Calculated properties

Within LDA, Cs$_{2}$KIrH$_{6}$ in Fm-3m, #225 is found to have a hole effective mass m$_{h}$* harmonically averaged over directions of 7.135 m_0, a G$_{H}$ of 13.95 GPa, a VRH Young's modulus of 36.06 GPa, a second-order elastic constant C$_{11}$ of 44.03 GPa and a second-order elastic constant C$_{12}$ of 21.40 GPa.
ordered LiIn$_{0.5}$Ga$_{0.5}$Te$_{2}$ in I-42m, #121 was studied in PBEsol, where its hole effective mass m$_{h}$* harmonically averaged over directions equals 0.302 m_0, its G$_{H}$ equals 11.40 GPa, its VRH Young's modulus equals 30.30 GPa, its second-order elastic constant C$_{11}$ equals 43.03 GPa and its second-order elastic constant C$_{12}$ equals 29.63 GPa.
FrAlO$_{2}$ in Fd-3m, #227 was studied in AM05 (remark: doubtful), where its hole effective mass m$_{h}$* harmonically averaged over directions equals 1.661 m_0.
Cd$_{4}$Zn$_{2}$Se$_{5}$Te in Cm, #8 was studied in PBEsol, where its hole effective mass m$_{h}$* harmonically averaged over directions equals 0.180 m_0, its G$_{H}$ equals 17.83 GPa, its VRH Young's modulus equals 48.12 GPa, its VRH Poisson's ratio equals 0.349, its polycrystalline P-wave velocity equals 3.694 km/s and its shear sound speed (polycrystalline) equals 1.778 km/s.
CsGeF$_{3}$ in P2$_{1}$/m, #11 was studied in MGGAC (remark: doubtful), where its hole effective mass m$_{h}$* harmonically averaged over directions equals 1.869 m_0.
CsMg$_{4}$PAs$_{2}$ in P4/mmm, #123 was studied in r2SCAN, where its hole effective mass m$_{h}$* harmonically averaged over directions equals 1.004 m_0.
Within r2SCAN, SrRuZnH$_{6}$ in R3m, #160 is found to have a hole effective mass m$_{h}$* harmonically averaged over directions of 6.715 m_0.
K$_{2}$AsOF$_{5}$ in I4mm, #107 was studied in PBEsol (remark: doubtful), where its hole effective mass m$_{h}$* harmonically averaged over directions equals 3.875 m_0.
CaC$_{4}$Se$_{4}$ in I4$_{1}$/amd, #141 was studied in r2SCAN (remark: doubtful), where its hole effective mass m$_{h}$* harmonically averaged over directions equals 1.289 m_0.
CsAuClF$_{2}$ in C2/m, #12 was studied in PBEsol (remark: doubtful), where its hole effective mass m$_{h}$* harmonically averaged over directions equals 3.676 m_0.
CaBa$_{2}$Br$_{6}$ in R-3m, #166 was studied in LDA (remark: doubtful), where its hole effective mass m$_{h}$* harmonically averaged over directions equals 1.665 m_0.
BaBiAsO6 in P312 was studied in MS-PBEl (remark: doubtful), where its hole effective mass m$_{h}$* harmonically averaged over directions equals 6.700 m_0.
Within PBEsol, CsKTe in P4$_{2}$/mmc, #131 is found to have a hole effective mass m$_{h}$* harmonically averaged over directions of 1.645 m_0, a G$_{H}$ of 4.26 GPa, a VRH Young's modulus of 11.50 GPa, a second-order elastic constant C$_{11}$ of 19.02 GPa and a second-order elastic constant C$_{12}$ of 10.91 GPa.
Within PBEsol, ordered Sn$_{0.2}$Si$_{0.8}$C in I-4m2, #119 (remark: doubtful) is found to have a hole effective mass m$_{h}$* harmonically averaged over directions of 0.524 m_0.
AuIrO$_{2}$ in P6$_{3}$/mmc, #194 was studied in LDA+U, where its hole effective mass m$_{h}$* harmonically averaged over directions equals 2.686 m_0, its G$_{H}$ equals 46.53 GPa, its VRH Young's modulus equals 130.4 GPa, its second-order elastic constant C$_{11}$ equals 282.9 GPa and its second-order elastic constant C$_{12}$ equals 156.2 GPa.
Within PBEsol, Al$_{2}$B$_{3}$P$_{4}$As in R3m, #160 (remark: doubtful: the gap is so narrow that the bands may be inverted) is found to have a hole effective mass m$_{h}$* harmonically averaged over directions of 0.398 m_0.
SrPtH4 in Immm was studied in r2SCAN, where its hole effective mass m$_{h}$* harmonically averaged over directions equals 0.488 m_0.
Within r2SCAN, Ag2ScInBr6 in R3 is found to have a hole effective mass m$_{h}$* harmonically averaged over directions of 1.435 m_0.
Within r2SCAN, ordered GaP$_{0.8}$As$_{0.2}$ in I-4m2, #119 is found to have a hole effective mass m$_{h}$* harmonically averaged over directions of 0.208 m_0, a G$_{H}$ of 56.66 GPa, a VRH Young's modulus of 139.1 GPa, a second-order elastic constant C$_{11}$ of 170.1 GPa and a second-order elastic constant C$_{12}$ of 27.44 GPa.
Within LMBJ, AgZn$_{2}$AlS$_{2}$O$_{2}$ in Fmm2, #42 (remark: doubtful) is found to have a hole effective mass m$_{h}$* harmonically averaged over directions of 0.865 m_0.
BaSr3I4Br4 in Pm was studied in r2SCAN+D3(BJ), where its hole effective mass m$_{h}$* harmonically averaged over directions equals 0.933 m_0.
ordered PbBrI$_{0.25}$Cl$_{0.75}$ in Cm, #8 was studied in r2SCAN+rVV10 (remark: doubtful), where its hole effective mass m$_{h}$* harmonically averaged over directions equals 1.855 m_0.
NaAlSnSe4 in I-4 was studied in MS1 (remark: doubtful), where its hole effective mass m$_{h}$* harmonically averaged over directions equals 2.049 m_0.
Mg2SnGeAs2P2 in C2 was studied in SCAN+rVV10, where its hole effective mass m$_{h}$* harmonically averaged over directions equals 0.276 m_0 and its excess enthalpy over a mechanical mixture of I-4 Mg$_{2}$SnGeP$_{4}$ and I-4 Mg$_{2}$SnGeAs$_{4}$ equals 3.798 meV/atom.